Computed values

1. Fe$_3$CoNi$_8$ (Pmmm): MACE-MPA-0 (machine-learned potential) Voigt–Reuss–Hill shear modulus 101.7 GPa, Young's modulus (Voigt–Reuss–Hill average) 262.0 GPa, VRH Poisson's ratio 0.288, v$_L$ (polycrystal) 6.300 km s⁻¹, shear sound speed (polycrystalline) 3.436 km s⁻¹, θ$_D$ from the mean sound velocity 510.2 K
2. MnFePd (Fmm2): MACE-MPA-0 (machine-learned potential) Voigt–Reuss–Hill shear modulus 52.45 GPa, Young's modulus (Voigt–Reuss–Hill average) 135.9 GPa, highest zone-center phonon frequency of the computed cell 199.5 cm-1, VRH Poisson's ratio 0.296, v$_L$ (polycrystal) 4.553 km s⁻¹, shear sound speed (polycrystalline) 2.451 km s⁻¹
3. HfAgGe (I4/mmm): PET-MAD-S 1.6 (machine-learned potential) Voigt–Reuss–Hill shear modulus 55.88 GPa, Young's modulus (Voigt–Reuss–Hill average) 146.4 GPa, single-crystal elastic constant C11 198.8 GPa, single-crystal elastic constant C12 135.1 GPa, single-crystal elastic constant C13 74.41 GPa, single-crystal elastic constant C33 199.2 GPa
4. MoCo$_4$Ni$_3$ (P$\bar{4}$m2): MACE-MPA-0 (machine-learned potential) Voigt–Reuss–Hill shear modulus 113.7 GPa, Young's modulus (Voigt–Reuss–Hill average) 290.0 GPa, single-crystal elastic constant C11 323.2 GPa, single-crystal elastic constant C12 162.8 GPa, single-crystal elastic constant C13 159.2 GPa, single-crystal elastic constant C33 324.5 GPa